DFT-HSE06 predicts that a neutral gold-on-zinc antisite in Mg2Sc2Au2AgZn (space group P-4m2, no. 115) (pure-element reservoirs, 32-atom supercell) (remark: doubtful: it includes the strain energy of another functional's geometry) has a formation energy of -0.8 eV. r2SCAN+rVV10 predicts that a neutral manganese-on-vanadium antisite in V2MnBr6 (space group C2/m, no. 12) (pure-element reservoirs, 27-atom supercell) (remark: not the ground state) has a formation energy of 0.1 eV.